Computed values

V_O + S near the interface of a-HfO2 on a-InGa3Zn2O8, 0.2 Å into the amorphous HfO2 from interface 1 by HISS (remark: one site in one model; a metastable level in HSE06; the passivant doesn't stay bonded at the defect; the defect moves or rebonds away from this site; includes a wider rearrangement of the stack; the same calculation in HSE06 missed its lab check) → (+5/+4) charge transition level above the a-InGa3Zn2O8 VBM 2.42 eV